Calculated properties

A neutral Mo-on-Te antisite (next to 3 Mo) in WMoSe2Te2 (P3m1) (24-atom cell) was studied in GGA-PBE, where its theoretical widest band gap in the vicinity of the Fermi level equals 0.214 eV and its theoretical energy of the lowest unoccupied state relative to the highest occupied state equals 0.000 eV.
A neutral O-site vacancy (V_O) (site 3 of 4) in ordered Cd0.25Mg0.75O (Pm) (32-atom cell) was studied in HSE06@PBE, where its theoretical widest band gap in the vicinity of the Fermi level equals 2.647 eV and its theoretical energy of the lowest unoccupied state relative to the highest occupied state equals 2.647 eV.
A neutral Te-site vacancy (V_Te) (site 4 of 7) in ScGeBi3Te7 (P3m1) (36-atom cell) was studied in HSE, where its theoretical widest band gap in the vicinity of the Fermi level equals 0.545 eV and its theoretical energy of the lowest unoccupied state relative to the highest occupied state equals 0.545 eV.
HgNa2O2 (I4/mmm) was studied in HSE06@PBE, where its theoretical widest band gap in the vicinity of the Fermi level equals 3.188 eV and its theoretical energy of the lowest unoccupied state relative to the highest occupied state equals 3.188 eV.